Computed values

[r²SCAN] Ir₃Ca₂O₈ [C2/m]: elastic constant (C46) = -1.6 GPa
[r²SCAN] Mg8IrBi2 [C2/m], 193Ir Mössbauer spectrum: isomer shift against Ir metal (Ir) = 0.39 mm/s